Computed values

## LiSrAlF6 (space group P-31c)
r²SCAN shifted to the HSE06 gap results
direct-transition absorption onset at α = 1 × 10⁴ cm⁻¹: 10.00 eV
computed onset energy in excess of the band gap Eg: 0.25 eV
direct-transition absorption onset at α = 10 × 10⁴ cm⁻¹: 10.45 eV
coefficient of direct absorption for 589 nm light: 0.00 per μm
ideal solar conversion efficiency of a 0.5 micron thick PV cell without phonon-assisted absorption: 0.0 %

## C13H13NOSe (space group P-1)
r²SCAN+rVV10 shifted to the HSE06 gap results
direct-transition absorption onset at α = 1 × 10⁴ cm⁻¹: 3.28 eV
computed onset energy in excess of the band gap Eg: 0.08 eV
direct-transition absorption onset at α = 10 × 10⁴ cm⁻¹: 3.34 eV
coefficient of direct absorption for 589 nm light: 0.00 per μm
ideal solar conversion efficiency of a 0.5 micron thick PV cell without phonon-assisted absorption: 2.4 %

## KAcSiS4 (space group P21/m)
r²SCAN+rVV10 shifted to the HSE06 gap results
direct-transition absorption onset at α = 1 × 10⁴ cm⁻¹: 4.22 eV
computed onset energy in excess of the band gap Eg: 0.37 eV
direct-transition absorption onset at α = 10 × 10⁴ cm⁻¹: 4.92 eV
coefficient of direct absorption for 589 nm light: 0.00 per μm
ideal solar conversion efficiency of a 0.5 micron thick PV cell without phonon-assisted absorption: 0.1 %

## K2LiVO4 (space group Cmc21)
r²SCAN shifted to the HSE06 gap results
direct-transition absorption onset at α = 1 × 10⁴ cm⁻¹: 5.63 eV
computed onset energy in excess of the band gap Eg: 0.02 eV
direct-transition absorption onset at α = 10 × 10⁴ cm⁻¹: 5.76 eV
coefficient of direct absorption for 589 nm light: 0.00 per μm
ideal solar conversion efficiency of a 0.5 micron thick PV cell without phonon-assisted absorption: 0.0 %

## Ba5Ta2O9Cl2 (space group P63/mmc)
r²SCAN shifted to the HSE06 gap results
direct-transition absorption onset at α = 1 × 10⁴ cm⁻¹: 5.71 eV
computed onset energy in excess of the band gap Eg: 0.72 eV
direct-transition absorption onset at α = 10 × 10⁴ cm⁻¹: 6.13 eV
coefficient of direct absorption for 589 nm light: 0.00 per μm
ideal solar conversion efficiency of a 0.5 micron thick PV cell without phonon-assisted absorption: 0.0 %

## CsCuCl3 (space group P6122)
r²SCAN+rVV10 shifted to the HSE06 gap results
direct-transition absorption onset at α = 1 × 10⁴ cm⁻¹: 2.77 eV
computed onset energy in excess of the band gap Eg: 0.03 eV
direct-transition absorption onset at α = 10 × 10⁴ cm⁻¹: 2.96 eV
coefficient of direct absorption for 589 nm light: 0.00 per μm
ideal solar conversion efficiency of a 0.5 micron thick PV cell without phonon-assisted absorption: 7.3 %

## C12H8Br2O2S (space group C2/c)
r²SCAN+rVV10 shifted to the HSE06 gap results
direct-transition absorption onset at α = 1 × 10⁴ cm⁻¹: 4.36 eV
computed onset energy in excess of the band gap Eg: 0.04 eV
direct-transition absorption onset at α = 10 × 10⁴ cm⁻¹: 4.39 eV
coefficient of direct absorption for 589 nm light: 0.00 per μm
ideal solar conversion efficiency of a 0.5 micron thick PV cell without phonon-assisted absorption: 0.0 %

## Gd2Ti2O7 (space group C2/m)
r²SCAN shifted to the HSE06 gap results
direct-transition absorption onset at α = 1 × 10⁴ cm⁻¹: 5.76 eV
computed onset energy in excess of the band gap Eg: 0.13 eV
direct-transition absorption onset at α = 10 × 10⁴ cm⁻¹: 5.82 eV
coefficient of direct absorption for 589 nm light: 0.00 per μm
ideal solar conversion efficiency of a 0.5 micron thick PV cell without phonon-assisted absorption: 0.0 %

## CdIn2F8 (space group C2/m)
r²SCAN shifted to the HSE06 gap results
direct-transition absorption onset at α = 1 × 10⁴ cm⁻¹: 6.08 eV
computed onset energy in excess of the band gap Eg: 0.49 eV
direct-transition absorption onset at α = 10 × 10⁴ cm⁻¹: 7.00 eV
coefficient of direct absorption for 589 nm light: 0.00 per μm
ideal solar conversion efficiency of a 0.5 micron thick PV cell without phonon-assisted absorption: 0.0 %

## RbBiGeO4 (space group P21/m)
r²SCAN shifted to the HSE06 gap + spin-orbit coupling results
direct-transition absorption onset at α = 1 × 10⁴ cm⁻¹: 4.17 eV
computed onset energy in excess of the band gap Eg: 0.00 eV
direct-transition absorption onset at α = 10 × 10⁴ cm⁻¹: 4.46 eV
coefficient of direct absorption for 589 nm light: 0.00 per μm
ideal solar conversion efficiency of a 0.5 micron thick PV cell without phonon-assisted absorption: 0.0 %

## Cs3U2Ge2O11 (space group P21/c)
r²SCAN+U shifted to the HSE06 gap results
direct-transition absorption onset at α = 1 × 10⁴ cm⁻¹: 4.74 eV
computed onset energy in excess of the band gap Eg: 1.63 eV
direct-transition absorption onset at α = 10 × 10⁴ cm⁻¹: 5.04 eV
coefficient of direct absorption for 589 nm light: 0.00 per μm
ideal solar conversion efficiency of a 0.5 micron thick PV cell without phonon-assisted absorption: 0.1 %

## Na3NpF7 (space group Cm)
r²SCAN shifted to the HSE06 gap results
direct-transition absorption onset at α = 1 × 10⁴ cm⁻¹: 4.28 eV
computed onset energy in excess of the band gap Eg: 0.08 eV
direct-transition absorption onset at α = 10 × 10⁴ cm⁻¹: 7.46 eV
coefficient of direct absorption for 589 nm light: 0.00 per μm
ideal solar conversion efficiency of a 0.5 micron thick PV cell without phonon-assisted absorption: 0.0 %

## C10H12La2O16 (space group P21/c)
r²SCAN+rVV10 shifted to the HSE06 gap results
direct-transition absorption onset at α = 1 × 10⁴ cm⁻¹: 5.88 eV
computed onset energy in excess of the band gap Eg: 0.35 eV
direct-transition absorption onset at α = 10 × 10⁴ cm⁻¹: 6.48 eV
coefficient of direct absorption for 589 nm light: 0.00 per μm
ideal solar conversion efficiency of a 0.5 micron thick PV cell without phonon-assisted absorption: 0.0 %

## (N2H5)(H2PO4) (space group P212121)
r²SCAN+rVV10 shifted to the HSE06 gap results
direct-transition absorption onset at α = 1 × 10⁴ cm⁻¹: 8.03 eV
computed onset energy in excess of the band gap Eg: 0.56 eV
direct-transition absorption onset at α = 10 × 10⁴ cm⁻¹: 9.13 eV
coefficient of direct absorption for 589 nm light: 0.00 per μm
ideal solar conversion efficiency of a 0.5 micron thick PV cell without phonon-assisted absorption: 0.0 %

## Tl2CdMnBr6 (space group R-3)
r²SCAN+U+rVV10 shifted to the HSE06 gap results
direct-transition absorption onset at α = 1 × 10⁴ cm⁻¹: 3.65 eV
computed onset energy in excess of the band gap Eg: 0.64 eV
direct-transition absorption onset at α = 10 × 10⁴ cm⁻¹: 4.21 eV
coefficient of direct absorption for 589 nm light: 0.00 per μm
ideal solar conversion efficiency of a 0.5 micron thick PV cell without phonon-assisted absorption: 0.9 %

## ZnCo3F8 (space group C222)
r²SCAN+U shifted to the HSE06 gap results
direct-transition absorption onset at α = 1 × 10⁴ cm⁻¹: 5.14 eV
computed onset energy in excess of the band gap Eg: 0.24 eV
direct-transition absorption onset at α = 10 × 10⁴ cm⁻¹: 7.14 eV
coefficient of direct absorption for 589 nm light: 0.00 per μm
ideal solar conversion efficiency of a 0.5 micron thick PV cell without phonon-assisted absorption: 0.0 %

## CeHgV2O8 (space group I-4m2)
r²SCAN shifted to the HSE06 gap results
direct-transition absorption onset at α = 1 × 10⁴ cm⁻¹: 3.19 eV
computed onset energy in excess of the band gap Eg: 0.02 eV
direct-transition absorption onset at α = 10 × 10⁴ cm⁻¹: 3.25 eV
coefficient of direct absorption for 589 nm light: 0.00 per μm
ideal solar conversion efficiency of a 0.5 micron thick PV cell without phonon-assisted absorption: 2.8 %

## K2Ca(TeO3)2 (space group R-3m)
r²SCAN shifted to the HSE06 gap results
direct-transition absorption onset at α = 1 × 10⁴ cm⁻¹: 4.93 eV
computed onset energy in excess of the band gap Eg: 0.04 eV
direct-transition absorption onset at α = 10 × 10⁴ cm⁻¹: 4.96 eV
coefficient of direct absorption for 589 nm light: 0.00 per μm
ideal solar conversion efficiency of a 0.5 micron thick PV cell without phonon-assisted absorption: 0.0 %

## Ca2VF8 (space group C2/m)
r²SCAN+U shifted to the HSE06 gap results
direct-transition absorption onset at α = 1 × 10⁴ cm⁻¹: 5.28 eV
computed onset energy in excess of the band gap Eg: 1.62 eV
direct-transition absorption onset at α = 10 × 10⁴ cm⁻¹: 6.22 eV
coefficient of direct absorption for 589 nm light: 0.00 per μm
ideal solar conversion efficiency of a 0.5 micron thick PV cell without phonon-assisted absorption: 0.1 %

## CoI2·2H2O (space group P-1)
r²SCAN+U+rVV10 shifted to the HSE06 gap results
direct-transition absorption onset at α = 1 × 10⁴ cm⁻¹: 3.65 eV
computed onset energy in excess of the band gap Eg: 0.56 eV
direct-transition absorption onset at α = 10 × 10⁴ cm⁻¹: 4.08 eV
coefficient of direct absorption for 589 nm light: 0.00 per μm
ideal solar conversion efficiency of a 0.5 micron thick PV cell without phonon-assisted absorption: 0.7 %

## Ag2VF6 (space group P42/mnm)
r²SCAN+U shifted to the HSE06 gap results
direct-transition absorption onset at α = 1 × 10⁴ cm⁻¹: 3.13 eV
computed onset energy in excess of the band gap Eg: 0.25 eV
direct-transition absorption onset at α = 10 × 10⁴ cm⁻¹: 3.55 eV
coefficient of direct absorption for 589 nm light: 0.00 per μm
ideal solar conversion efficiency of a 0.5 micron thick PV cell without phonon-assisted absorption: 3.8 %

## tetragonal zircon BiVO4 (space group I41/amd)
r²SCAN shifted to the HSE06 gap results
direct-transition absorption onset at α = 1 × 10⁴ cm⁻¹: 3.75 eV
computed onset energy in excess of the band gap Eg: 0.00 eV
direct-transition absorption onset at α = 10 × 10⁴ cm⁻¹: 3.84 eV
coefficient of direct absorption for 589 nm light: 0.00 per μm
ideal solar conversion efficiency of a 0.5 micron thick PV cell without phonon-assisted absorption: 0.4 %

## CaPbMo2O8 (space group P-3m1)
r²SCAN shifted to the HSE06 gap results
direct-transition absorption onset at α = 1 × 10⁴ cm⁻¹: 4.74 eV
computed onset energy in excess of the band gap Eg: 0.01 eV
direct-transition absorption onset at α = 10 × 10⁴ cm⁻¹: 5.12 eV
coefficient of direct absorption for 589 nm light: 0.00 per μm
ideal solar conversion efficiency of a 0.5 micron thick PV cell without phonon-assisted absorption: 0.0 %

## Ba2Sr3CaS6 (space group C2/m)
r²SCAN+rVV10 shifted to the HSE06 gap results
direct-transition absorption onset at α = 1 × 10⁴ cm⁻¹: 3.63 eV
computed onset energy in excess of the band gap Eg: 0.35 eV
direct-transition absorption onset at α = 10 × 10⁴ cm⁻¹: 3.87 eV
coefficient of direct absorption for 589 nm light: 0.00 per μm
ideal solar conversion efficiency of a 0.5 micron thick PV cell without phonon-assisted absorption: 0.7 %

## InGaF6 (space group R-3)
r²SCAN shifted to the HSE06 gap results
direct-transition absorption onset at α = 1 × 10⁴ cm⁻¹: 7.29 eV
computed onset energy in excess of the band gap Eg: 0.31 eV
direct-transition absorption onset at α = 10 × 10⁴ cm⁻¹: 7.74 eV
coefficient of direct absorption for 589 nm light: 0.00 per μm
ideal solar conversion efficiency of a 0.5 micron thick PV cell without phonon-assisted absorption: 0.0 %

## MgV2O6 (space group P21)
r²SCAN shifted to the HSE06 gap results
direct-transition absorption onset at α = 1 × 10⁴ cm⁻¹: 3.29 eV
computed onset energy in excess of the band gap Eg: 0.52 eV
direct-transition absorption onset at α = 10 × 10⁴ cm⁻¹: 3.49 eV
coefficient of direct absorption for 589 nm light: 0.00 per μm
ideal solar conversion efficiency of a 0.5 micron thick PV cell without phonon-assisted absorption: 2.8 %

## C4H3BF2LiNO4 (space group Pnma)
r²SCAN+rVV10 shifted to the HSE06 gap results
direct-transition absorption onset at α = 1 × 10⁴ cm⁻¹: 6.53 eV
computed onset energy in excess of the band gap Eg: 0.84 eV
direct-transition absorption onset at α = 10 × 10⁴ cm⁻¹: 6.72 eV
coefficient of direct absorption for 589 nm light: 0.00 per μm
ideal solar conversion efficiency of a 0.5 micron thick PV cell without phonon-assisted absorption: 0.0 %

## TmSc3(BO3)4 (space group P-1)
r²SCAN shifted to the HSE06 gap results
remark: 4f levels left out
direct-transition absorption onset at α = 1 × 10⁴ cm⁻¹: 6.41 eV
computed onset energy in excess of the band gap Eg: 0.11 eV
direct-transition absorption onset at α = 10 × 10⁴ cm⁻¹: 6.86 eV
coefficient of direct absorption for 589 nm light: 0.00 per μm
ideal solar conversion efficiency of a 0.5 micron thick PV cell without phonon-assisted absorption: 0.0 %

## C32H22Cl2N2O4Pd (space group P-1)
r²SCAN+rVV10 shifted to the HSE06 gap results
direct-transition absorption onset at α = 1 × 10⁴ cm⁻¹: 2.98 eV
computed onset energy in excess of the band gap Eg: 0.06 eV
direct-transition absorption onset at α = 10 × 10⁴ cm⁻¹: 3.84 eV
coefficient of direct absorption for 589 nm light: 0.00 per μm
ideal solar conversion efficiency of a 0.5 micron thick PV cell without phonon-assisted absorption: 4.4 %

## FrPb2Cl5 (space group I4/mcm)
r²SCAN+rVV10 shifted to the HSE06 gap results
direct-transition absorption onset at α = 1 × 10⁴ cm⁻¹: 4.95 eV
computed onset energy in excess of the band gap Eg: 0.12 eV
direct-transition absorption onset at α = 10 × 10⁴ cm⁻¹: 4.97 eV
coefficient of direct absorption for 589 nm light: 0.00 per μm
ideal solar conversion efficiency of a 0.5 micron thick PV cell without phonon-assisted absorption: 0.0 %

## Li3Rh3GeO8 (space group R-3m)
r²SCAN shifted to the HSE06 gap results
direct-transition absorption onset at α = 1 × 10⁴ cm⁻¹: 3.52 eV
computed onset energy in excess of the band gap Eg: 0.26 eV
direct-transition absorption onset at α = 10 × 10⁴ cm⁻¹: 3.71 eV
coefficient of direct absorption for 589 nm light: 0.00 per μm
ideal solar conversion efficiency of a 0.5 micron thick PV cell without phonon-assisted absorption: 1.3 %

## C7H6BFO3 (space group P-1)
r²SCAN+rVV10 shifted to the HSE06 gap results
direct-transition absorption onset at α = 1 × 10⁴ cm⁻¹: 3.90 eV
computed onset energy in excess of the band gap Eg: 0.05 eV
direct-transition absorption onset at α = 10 × 10⁴ cm⁻¹: 4.11 eV
coefficient of direct absorption for 589 nm light: 0.00 per μm
ideal solar conversion efficiency of a 0.5 micron thick PV cell without phonon-assisted absorption: 0.1 %